DFT results

According to PBEsol, LiNbIrAl (space group No. 216) has an energy of formation of -0.64 eV per atom.
According to PBEsol, Zn₆S₅Se (space group No. 160) has an energy of formation of -0.79 eV per atom.
At the OFR2 level, Ta2CrRu (space group P4/mmm) shows an energy of formation of -0.29 eV per atom.
At the rev-vdW-DF2 level, NbIrSi (space group Pnma) (remark: doubtful: it includes the strain energy of another functional's geometry) shows an energy of formation of -0.80 eV per atom.